optB88-vdW predicts that Si4TiZr in Amm2, orthorhombic has a density of states within about 0.4 eV of the Fermi energy of 0.277 states/eV per atom.

LDA predicts that scandium replacing molybdenum (site 2 of 2) in Mo2NbS8W in P3m1, trigonal (1 in 6) has a density of states within about 0.4 eV of the Fermi energy of 0.324 states/eV per atom.